With DFT-HSE06, we obtain for ordered W0.5Mo0.5 (111) in Fd-3m, #227 (film thickness 14.5 Å) a computed E_g of 0.0 eV.